{"formula": "Sr4GeSiB4O14", "sg": "No. 1", "xc": "r2SCAN meta-GGA", "remark": "without LO-TO splitting", "ω_max(Γ) [cm-1]": 1412}
{"formula": "Be3SeS2", "sg": "No. 36", "xc": "r2SCAN meta-GGA", "Debye average elastic wave velocity (vm) [km/s]": 5.05, "maximum sound velocity over all directions [km/s]": 8.29, "lowest elastic wave velocity along any direction [km/s]": 4.20, "acoustic impedance Z (polycrystal) [MRayl]": 23.3, "Cahill–Watson–Pohl κL,min at T = 300 K [W m⁻¹ K⁻¹]": 1.21}
{"formula": "YReB2", "sg": "Pnma", "xc": "r2SCAN meta-GGA", "compression modulus [GPa]": 213}
{"formula": "Y6Bi5Te7", "sg": "No. 21", "xc": "r2SCAN+rVV10", "spin polarization P of the electric current (P < 0 for minority spin) [%]": 0.00, "square root of the Fermi-surface average of v_F² [10⁵ m/s]": 12.72, "smallest principal plasma frequency [eV]": 0.76, "product of bulk resistivity and electron mean free path [10⁻¹⁶ Ω m²]": 33.9, "resistivity times electron mean free path along the axis where the product is smallest [10⁻¹⁶ Ω m²]": 20.8, "(ρλ)_max (worst axis) [10⁻¹⁶ Ω m²]": 791.0}
{"formula": "(001)-oriented Cs4Te3SeS2 surface", "sg": "No. 1", "xc": "r2SCAN+rVV10", "surface formation energy [J m⁻²]": 0.2}
{"formula": "lithium iron arsenide (LiFeAs)", "sg": "No. 129", "xc": "r2SCAN meta-GGA", "E_form [eV/atom]": -0.5}
{"formula": "Ba2AuInO4", "sg": "No. 123", "xc": "r2SCAN meta-GGA", "E_form [eV/atom]": -2.1}
{"formula": "Cs2(NO3)I", "sg": "Pnma", "xc": "r2SCAN meta-GGA", "mass per unit volume [g/cc]": 3.99, "energy above the lowest-energy combination of other phases [meV/atom]": 19, "energy of cohesion [eV/atom]": 3.53}